Computed values

Sn2Cu2Zr in I4/mmm, No. 139 by DFT-PBEsol => volume per atom 18.5 Å^3/atom
Lu2NSeF in C2/m, No. 12 by DFT-r2SCAN => volume per atom 17.4 Å^3/atom
In2NP in P3m1, No. 156 by DFT (LDA) => volume per atom 19.7 Å^3/atom
AlTiIrW in F-43m, No. 216 by MACE-MPA-0 (machine-learned potential) => volume per atom 15.1 Å^3/atom